First-principles data

The reaction Al* + 3 F* + 3 SiCl4(g) → Al vacancy + AlCl3(g) + 3 SiFCl3(g) at a top Al atom (originally bonded to 3 O and 3 F) on fluorinated α-Al$_2$O$_3$(0001) with 15.3 F/nm² (in-plane supercell area: 1.37 nm2) was studied in RPBE//r2SCAN+rVV10 (remark: r2SCAN+rVV10 missed its lab check on which materials etch), where its overall energy of reaction per atom etched equals 1.68 eV.
The reaction Hf* + 4 F* + 3 H(Me2amd)(g) → Hf vacancy + HfF(Me2amd)3(g) + 3 HF(g) (Me2amd = N,N'-dimethylacetamidinate) at a top Hf atom (originally bonded to 6 F) on HfF4(100) (1.52 nm² cell) was studied in r2SCAN+rVV10 (remark: this method missed its lab check on which materials etch), where its overall energy of reaction per atom etched equals 4.89 eV.
The reaction Zr* + 4 F* + 2 THF(g) → Zr vacancy + ZrF4(THF)2(g) at a top Zr atom (originally bonded to 6 F) on ZrF$_4$(100) in the β phase (in-plane supercell area: 1.54 nm2) was studied in rev-vdW-DF2//r2SCAN+rVV10 (remark: not checked against measurements), where its overall energy of reaction per atom etched equals 0.91 eV.
Within r2SCAN+rVV10, the reaction Al* + 3 F* + 2 Ga(NMe2)3(g) → Al vacancy + AlF(NMe2)2(g) + 2 GaF(NMe2)2(g) at a top Al atom (originally bonded to 5 F) on AlF$_3$ (amorphous) (in-plane supercell area: 1.39 nm2) (remark: this method missed its lab check on which materials etch; one site of one small amorphous model) is found to have an overall energy of reaction per atom etched of 4.93 eV.
Within RPBE//r2SCAN+rVV10, the reaction Sc* + 3 F* + 3 HI(g) → Sc vacancy + ScI3(g) + 3 HF(g) at a top Sc atom (originally bonded to 5 F) on ScF$_3$(100) at its fivefold site (in-plane supercell area: 1.62 nm2) (remark: r2SCAN+rVV10 missed its lab check on which materials etch; the vacancy's form may be peculiar to r2SCAN+rVV10) is found to have an overall energy of reaction per atom etched of 5.41 eV.
Within HSE06-D3(BJ)//r2SCAN+rVV10, the etch reaction NiCl2(s) + 2 HBr(g) → NiBr2(g) + 2 HCl(g) of bulk solid NiCl$_2$ (R-3m) (remark: only r2SCAN+rVV10 has a lab check's verdict) is found to have an overall energy of reaction per atom etched of 2.24 eV.
The reaction Hf* + 4 F* + CH3COOH(g) → Hf vacancy + HfF3(CH3COO)(g) + HF(g) at a top Hf atom (originally bonded to 6 F) on HfF$_4$ (100) (in-plane supercell area: 1.52 nm2) was studied in HSE06-D3(BJ)//r2SCAN+rVV10 (remark: r2SCAN+rVV10 missed its lab check on which materials etch), where its overall energy of reaction per atom etched equals 3.29 eV.
Within rev-vdW-DF2//r2SCAN+rVV10, the reaction Hf* + 4 Cl* + HCOOH(g) → Hf vacancy + HfCl3(HCOO)(g) + HCl(g) at a top Hf atom (originally bonded to 4 O and 3 Cl) on chlorinated monoclinic HfO2(-111), with 9.2 Cl per nm² (1.31 nm² cell) (remark: r2SCAN+rVV10 missed its lab check on which materials etch; includes the strain of a crowded layer; may include a rearrangement of the surface) is found to have an overall energy of reaction per atom etched of 0.93 eV.
The reaction Ti* + 4 F* + 3 HCl(g) → Ti vacancy + TiFCl3(g) + 3 HF(g) at a top Ti atom (originally bonded to 4 O and 2 F) on fluorinated anatase TiO2(101), with 10.3 F per nm² (1.16 nm² cell) was studied in HSE06-D3(BJ)//r2SCAN+rVV10 (remark: r2SCAN+rVV10 missed its lab check on which materials etch), where its overall energy of reaction per atom etched equals 4.14 eV.
Within ωB97M-V//r2SCAN+rVV10, the reaction In* + 3 F* + CO(g) → In vacancy + InF3(CO)(g) at a top In atom (originally bonded to 3 O and 3 F) on fluorinated bixbyite In2O3(111), with 3.4 F per nm² (1.78 nm² cell) (remark: not checked against measurements) is found to have an overall energy of reaction per atom etched of 6.19 eV.
The etch reaction Co(s) + 3 PF3(g) → Co(PF3)3(g) of Co (bulk) (P63/mmc) was studied in RPBE//r2SCAN+rVV10 (remark: only r2SCAN+rVV10 has a lab check's verdict), where its overall energy of reaction per atom etched equals 0.65 eV.
Within r2SCAN+rVV10, the reaction Cu* + Hhfac(g) → Cu(hfac)(g) + 0.5 H2(g) at the added Cu atom (originally bonded to 3 Cu) on Cu(111) with an adatom (1.37 nm² cell) (remark: not checked against measurements) is found to have an overall energy of reaction per atom etched of 1.35 eV.
Within RPBE//r2SCAN+rVV10, the reaction Ga* + 3 F* + 2 HCl(g) → Ga vacancy + GaFCl2(g) + 2 HF(g) at a top Ga atom (originally bonded to 6 F) on GaF$_3$ (01-12) facet at its site of sixfold coordination (in-plane supercell area: 2.01 nm2) (remark: r2SCAN+rVV10 missed its lab check on which materials etch) is found to have an overall energy of reaction per atom etched of 1.30 eV.
The etch reaction CuCl2(s) + 2 THF(g) → CuCl2(THF)2(g) of bulk solid CuCl$_2$ (C2/m) was studied in rev-vdW-DF2//r2SCAN+rVV10 (remark: only r2SCAN+rVV10 has a lab check's verdict), where its overall energy of reaction per atom etched equals 0.35 eV.
The reaction Zn* + 2 F* + SiH4(g) → Zn vacancy + ZnHF(g) + SiH3F(g) at a top Zn atom (originally bonded to 5 F) on ZnF$_2$ (110) (in-plane supercell area: 1.65 nm2) was studied in ωB97M-V//r2SCAN+rVV10 (remark: r2SCAN+rVV10 missed its lab check on which materials etch), where its overall energy of reaction per atom etched equals 2.93 eV.
The reaction Zn* + 2 F* + TMEDA(g) → Zn vacancy + ZnF2(TMEDA)(g) (TMEDA = tetramethylethylenediamine) at a top Zn atom (originally bonded to 4 F and 1 O) on (10-10) surface of fluorinated wurtzite-type ZnO, 11.9 F atoms/nm² (in-plane supercell area: 1.34 nm2) was studied in rev-vdW-DF2//r2SCAN+rVV10 (remark: not checked against measurements; the surface is metastable, as it has a lower form), where its overall energy of reaction per atom etched equals 0.58 eV.
Within HSE06-D3(BJ)//r2SCAN+rVV10, the reaction Sn* + 4 CH3COOH(g) → Sn vacancy holding 4 H + Sn(CH3COO)4(g) at a top Sn atom (originally bonded to 5 O) on (110) face of rutile SnO$_2$ without adsorbates (in-plane supercell area: 1.29 nm2) (remark: r2SCAN+rVV10 missed its lab check on which materials etch; sensitive to the slab's thickness) is found to have an overall energy of reaction per atom etched of -1.72 eV.
The reaction In* + 3 F* + Ga(NMe2)3(g) → In vacancy + InF2(NMe2)(g) + GaF(NMe2)2(g) at a top In atom (originally bonded to 6 F) on InF$_3$ (01-12) (in-plane supercell area: 1.17 nm2) was studied in ωB97M-V//r2SCAN+rVV10 (remark: r2SCAN+rVV10 missed its lab check on which materials etch), where its overall energy of reaction per atom etched equals 4.56 eV.
Within rev-vdW-DF2//r2SCAN+rVV10, the etch reaction CaF2(s) + 2 Hhfac(g) → Ca(hfac)2(g) + 2 HF(g) of bulk solid CaF$_2$ (Fm-3m) (remark: only r2SCAN+rVV10 has a lab check's verdict) is found to have an overall energy of reaction per atom etched of 2.64 eV.
Within rev-vdW-DF2//r2SCAN+rVV10, the etch reaction ZnCl2(s) + 2 CO(g) → ZnCl2(CO)2(g) of bulk solid ZnCl$_2$ (Pna21) (remark: only r2SCAN+rVV10 has a lab check's verdict) is found to have an overall energy of reaction per atom etched of 0.98 eV.
The reaction La* + 3 F* + HCOOH(g) → La vacancy + LaF2(HCOO)(g) + HF(g) at a top La atom (originally bonded to 9 F) on LaF$_3$ (0001) (in-plane supercell area: 1.33 nm2) was studied in RPBE//r2SCAN+rVV10 (remark: r2SCAN+rVV10 missed its lab check on which materials etch), where its overall energy of reaction per atom etched equals 3.02 eV.
The reaction Ga* + 3 F* + 2 C2H6(g) → Ga vacancy + GaF(C2H5)2(g) + 2 HF(g) at a top Ga atom (originally bonded to 3 F and 2 O) on fluorinated β-Ga2O3(010), with 11.6 F per nm² (1.37 nm² cell) was studied in rev-vdW-DF2//r2SCAN+rVV10 (remark: r2SCAN+rVV10 missed its lab check on which materials etch; the surface is metastable, as it has a lower form), where its overall energy of reaction per atom etched equals 5.57 eV.